DFT results

crystal; case; functional; remark; result
3C-silicon carbide; Vac_{Si} center, 3C polytype, charge +1, spin 1/2, about C2v symmetry, nucleus: C with 4 Si at 1.89 to 1.90 Å, 2.94 Å from the atom with the most spin, mean of 4 alike; PBEsol on HSE06 geometries; "a lower, rearranged state exists; the state is in doubt; may be spin-contaminated"; "isotropic ¹³C hyperfine coupling constant 10.0 MHz; ¹³C anisotropic hyperfine parameter b (A∥ = a + 2b) 3.07 MHz; net unpaired spin inside the atomic Voronoi polyhedron 0.029 electrons"
diamond (carbon); Cu_{C} center, charge -2, spin 1/2, about Cs symmetry, nucleus: C with 4 C at 1.53 to 1.55 Å, 3.97 Å from the atom with the most spin; HSE06 hybrid DFT; -; "isotropic ¹³C hyperfine coupling constant 21.1 MHz; ¹³C anisotropic hyperfine parameter b (A∥ = a + 2b) 2.46 MHz; net unpaired spin inside the atomic Voronoi polyhedron 0.019 electrons; PAW-sphere s spin population of the atom 0.003 electrons; l = 1 component of the spin population in the atom's PAW sphere 0.012 electrons"
diamond cubic silicon; (C_{i} + Au_{Si}) complex, charge -2, spin 1/2, about Cs symmetry, nucleus: C with 3 Si at 1.81 to 1.86 Å, part of the defect and with the most spin; r2SCAN on HSE06 geometries; "another electronic state than HSE06's; in a test radical the isotropic part was over 25% off the all-electron value"; "isotropic ¹³C hyperfine coupling constant 25.1 MHz; ¹³C anisotropic hyperfine parameter b (A∥ = a + 2b) 14.1 MHz"